DFT results

When HfPtGa (P-62c, No. 190) (r2SCAN structure) is calculated with GGA-PBEsol, the average Fermi velocity is 2.64 ×10⁵ m/s. When Y2Au2Sn (P42/mnm) (r2SCAN structure) is calculated with LAK, the average Fermi velocity is 6.01 ×10⁵ m/s. When YPdIn (P-62m, No. 189) (r2SCAN structure) is calculated with r2SCAN meta-GGA, the average Fermi velocity is 4.66 ×10⁵ m/s. When CsCl-type NiBe (r2SCAN structure) is calculated with r2SCAN meta-GGA (remark: the lattice has imaginary phonons at 295 K in one or more functionals), the average Fermi velocity is 6.61 ×10⁵ m/s. When BaPt2Cd4 (P42/mnm) (r2SCAN structure) is calculated with r2SCAN meta-GGA, the average Fermi velocity is 8.19 ×10⁵ m/s. When tetragonal Zr2Cu (r2SCAN structure) is calculated with GGA-PBEsol (remark: the lattice has imaginary phonons at 295 K in one or more functionals), the average Fermi velocity is 4.80 ×10⁵ m/s. We ran r2SCAN with spin–orbit coupling on Li2La2Si3 (Cmcm, No. 63) (r2SCAN structure, axes a < c < b) and found that its average Fermi velocity is 4.15 ×10⁵ m/s. We ran r2SCAN meta-GGA on Pt2Ga (Pmma, No. 51) (r2SCAN structure, axes b < c < a) and found that its average Fermi velocity is 4.03 ×10⁵ m/s. When LaNiBN (P4/nmm, No. 129) (r2SCAN structure) is calculated with HSE06 hybrid DFT, the average Fermi velocity is 6.85 ×10⁵ m/s. We ran HSE06 hybrid DFT on MgNi6Si6 (P6/mmm, No. 191) (r2SCAN structure) and found that its average Fermi velocity is 6.59 ×10⁵ m/s. When Pt2B (P6_3/mmc, No. 194) (r2SCAN structure) is calculated with LAK (remark: the lattice has imaginary phonons at 295 K in one or more functionals), the average Fermi velocity is 6.40 ×10⁵ m/s. We ran HSE06 hybrid DFT on L10 PtZn (P4/mmm) (r2SCAN structure) and found that its average Fermi velocity is 14.4 ×10⁵ m/s. When YIrGe2 (Immm, No. 71) (r2SCAN structure, axes a < b < c) is calculated with r2SCAN with spin–orbit coupling, the average Fermi velocity is 5.01 ×10⁵ m/s. When YNi12B6 (R-3m, No. 166) (r2SCAN structure) is calculated with GGA-PBEsol, the average Fermi velocity is 3.02 ×10⁵ m/s. We ran r2SCAN with spin–orbit coupling on Ca2Ni3Ge2 (Pmma, No. 51) (r2SCAN structure, axes b < c < a) and found that its average Fermi velocity is 3.40 ×10⁵ m/s. When HfOs2 Laves phase (r2SCAN structure) is calculated with GGA-PBEsol, the average Fermi velocity is 2.74 ×10⁵ m/s.